Simulation summary

binary-encounter-Bethe (BEB) theory on G0W0 levels//ωB97X-D3(BJ) predicts that gaseous Al(nBu)Cl2 (name: butyldichloroaluminium) (remark: not checked against measurements) has a total electron-impact ionization cross section Q_ion(100 eV) of 20.2 Å², a total electron-impact ionization cross section Q_ion(200 eV) of 15.6 Å², a total electron-impact ionization cross section Q_ion(500 eV) of 8.93 Å² and a total electron-impact ionization cross section Q_ion(1000 eV) of 5.36 Å².